DFT results

Within r²SCAN, a Zn atom (bonded to 5 O; 3.71 Å from the defect) at interstitial H (charge +1; as a hydroxyl; nearest metals Zn at 2.3 Å, Zn at 2.5 Å, In at 2.7 Å, In at 2.7 Å and In at 2.7 Å) in amorphous In-Zn oxide (In:Zn = 1:2) (remark: not checked against measurements; a learned potential made the glass; without the cell's charged background, about 0.2 eV higher per unit of positive charge; with the core hole its sign may differ) is found to have an initial-state Zn 1s core-level binding energy shift relative to the Zn average in the defect-free film of 0.25 eV and a defect-induced initial-state shift in the Zn 1s binding energy of the same atom of 0.05 eV.

Within r²SCAN, a Zn atom (bonded to 5 O; 3.13 Å from the defect) at interstitial H (charge +1; as a hydroxyl; nearest metals Ga at 2.4 Å, Ga at 2.4 Å, Ga at 2.6 Å, Zn at 2.7 Å and Zn at 3.1 Å) in non-crystalline Ga-Zn oxide of metal composition Ga:Zn = 5:1 (remark: not checked against measurements; a learned potential made the glass; without the cell's charged background, about 0.2 eV higher per unit of positive charge; with the core hole its sign may differ) is found to have an initial-state Zn 1s core-level binding energy shift relative to the Zn average in the defect-free film of 0.18 eV and a defect-induced initial-state shift in the Zn 1s binding energy of the same atom of 0.28 eV.